Calculated properties

DFT (r2SCAN) gives the (100) surface of MnCo (space group Pmma) (11.6 Å film) a density of states within about 0.2 eV of the Fermi level of 1.160 states/eV per atom. DFT-LDA gives a (110)-oriented film of PtCuAl (around 8 angstroms thick, outermost copper swapped out for cobalt) a density of states within about 0.2 eV of the Fermi level of 0.986 states/eV per atom, a spin polarisation near the Fermi level of -51.07 % and a largest spin moment on one atom of 1.491 μB.